Q: What does ωB97M-V//r²SCAN+rVV10 give for the reaction Sn(HCOO)2* + F* + HCOOH(g) → Sn(HCOO)3* + HF(g) at a top Sn atom (originally bonded to 6 F) on (001) SnF4 (1.65 nm² slab cell) (remark: not checked against measurements)?
A: The reaction energy of ligand uptake is 0.03 eV.

Q: What does GGA-PBEsol give for Ge diffusion along the Rh(111)/Ti-terminated TiN(111) coincidence interface (16:13 lattice match, 13.9° rotation, strains of -0.4% and -0.4% in TiN) (remark: the same calculation in r2SCAN missed its lab check; an idealized interface; metastable, as the host can rebuild around the defect)?
A: The energy barrier for migration along [-101] of the pair formed by Ge on a Rh site and a Rh vacancy is 1.74 eV and the energy barrier for migration along [1-21] of the pair formed by Ge on a Rh site and a Rh vacancy is 1.74 eV.